Computed values

crystal & space group & system & theory & remark & result \\
\hline
cubic spinel CdIn2O4 & - & Co_{In} defect, doped with 12.5% cobalt & hybrid DFT (HSE06) & - & unit cell dimension a 9.081 angstrom; average distance from the dopant site to its 6 nearest neighbors 1.967 angstrom; volumetric strain based on volume per atom -3.515 % \\
ordered YIn0.5Al0.5N2 & Pm & neutral Va_{Y} defect (site 1 of 2), calculated in a cell of 32 atoms & DFT (r2SCAN) & - & net spin magnetisation per cell 3 μ_B; largest on-site spin moment 0.645 μ_B \\
CaNi2F6 & C2/m & - & DD-RSH-CAM & - & magnetic moment per atom 0.4 Bohr magnetons per atom \\
BaTaSbO6 & P312 & - & DFT (r2SCAN) & - & mh* (harmonic average over directions) 2.124 m₀; shear modulus (VRH average) 40.54 GPa; isotropic Young's modulus in the Voigt–Reuss–Hill (VRH) scheme 106.5 GPa; formation energy referenced to the P-31m phases of BaTa2O6 and BaSb2O6 33.23 meV per atom; polycrystalline Poisson's ratio ν (Hill average) 0.314; polycrystalline P-wave velocity 4.887 km s⁻¹ \\
CsCl-type ScZn & - & Al_{Zn} defect, substituted fraction x = 1/16 & DFT (LDA) & - & electronic density of states near the Fermi level (within about 0.4 eV) 0.870 states/eV per atom \\
Mn2Pd6Ag & C2/m & - & WC & not the ground state & electronic density of states near the Fermi level (within about 0.2 eV) 0.577 states/eV per atom; spin polarization P close to the Fermi level -3.56 %; largest on-site spin moment 4.004 μ_B \\
Cs3Rb3Bi2 & - & (11-20) film, about 10 Å thick & DFT (r2SCAN) & - & VBM depth below vacuum 2.4 eV \\
Rb6Ag3Cr3SeCl17 & P1 & - & r2SCAN+rVV10 & doubtful & largest on-site spin moment 2.845 μ_B \\